DFT results

Compound; Symmetry; Functional; Result
KNa4GaO4; Pbca; r²SCAN; "minimum Ga–O interatomic distance 1.86 Å; minimum Na–O interatomic distance 2.27 Å; minimum K–O interatomic distance 2.63 Å"
C2 Ga1 Si1 Ta4; P-6m2; r²SCAN; "minimum Ta–C interatomic distance 2.18 Å; minimum Ta–Si interatomic distance 2.63 Å; minimum Ta–Ga interatomic distance 2.80 Å"